Computed values

| compound | symmetry | functional | mean distance between the zinc site and the 4 closest atoms [Å] |
|---|---|---|---|
| monoclinic Zn₅Ge₃O₈ | Cm | rev-vdW-DF2 | 2.068 |
| monoclinic ordered ZnScAl₀.₅Ga₀.₅O₄ | Pm | DFT-PBEsol | 1.976 |
| ZnSn2GeO4 | Cm | rev-vdW-DF2 | 2.150 |
| ZnSnGe2O4 | Cm | rev-vdW-DF2 | 2.150 |